First-principles data

| compound | space group | system | functional | remark | highest-frequency Γ mode without LO–TO splitting [cm⁻¹] |
|---|---|---|---|---|---|
| orthorhombic V3TiC4 | Pmm2, #25 | - | r²SCAN | without LO-TO splitting | 714 |
| Ca3SiF2 | Cmcm | - | HSE | without LO-TO splitting | 447 |
| hexagonal Ba2Zn2SiPb | P-6m2, #187 | - | HSE | without LO-TO splitting | 213 |
| orthorhombic Pb4MgSeTe4 | Imm2, #44 | same cell size and shape as MgHg4SeTe4 | PET-OMat-S (machine-learned potential) | without LO-TO splitting | 419 |